When P on Si's site in chalcopyrite BeSiAs2 (I-42d) is calculated with HSE, the ε(+/0) − Ev is 1.37 eV and the Ec − ε(+/0) is 0.28 eV.

When Mg incorporated on the Al sublattice (Mg_Al) in Al₄SiC₄ (#186) (site 2b at 1/3 2/3 0.3, in the growth that favours it most) is calculated with r2SCAN with HSE06 band edges (remark: further charges may be stable), the defect formation energy with EF halfway between the VBM and CBM is 0.20 eV.

When a small electron polaron in Bi₂(SeO₃)₂(SeO₄) (#15) is calculated with r²SCAN, the polaron binding energy is 1.80 eV, the energy level below the conduction band minimum is 3.89 eV, the strain energy of the distorted lattice is 2.09 eV and the hopping activation energy Ea is 1.09 eV.

We ran HSE on interstitial H in In2MoO4(TeO3)2 (P21/c) and found that its ε(+/0) − Ev is 2.57 eV and its Ec − ε(+/0) is 1.35 eV.

When the (111) surface of NaTl-type lithium aluminide (terminated by Li over Al) is calculated with r²SCAN, the work function is 3.18 eV.

When the (100) surface of rock-salt SrO (Fm-3m) (ending in SrO over SrO, from the bulk band edges) is calculated with HSE, the ionization energy is 4.55 eV.

We ran r²SCAN on the (001) surface of orthorhombic perovskite barium plutonate (terminated by 2 O over O, from the bulk band edges) and found that its conduction band minimum below the vacuum level is 2.98 eV.

When Cl incorporated on the O sublattice (Cl_O) in In(SeO₃)(OH) (#2) (site 2i at 0.35 0.88 0.31) is calculated with r2SCAN with HSE06 band edges, the ZPL for capture of a valence-band hole (initial charge state 0) is 3.15 eV, the relaxation energy E_rel (hole capture, initial charge 0) is 2.05 eV, the mean phonon energy ħω for hole capture at q = 0 is 40 meV, the lower bound to the Huang-Rhys S factor for hole capture at a centre in charge state 0 is 51.0, the classical nonradiative hole-trapping barrier (defect charge 0 before capture) is 0.15 eV and the PL peak position for radiative hole capture by the 0 charge state is 1.09 eV.